Calculated properties

crystal & symmetry & system & theory & remark & Bader charge of the Cl atom in charge state +1 [e] \\
\hline
rock-salt lead selenide & Fm3̄m & Cl substituting for Se & r²SCAN+rVV10 & - & -0.73 \\
Mg₃CdTe₄ & P4̄3m & Cl interstitial defect, chemically ordered alloy & r²SCAN+rVV10 & the guest may have taken a host atom's site & -0.91 \\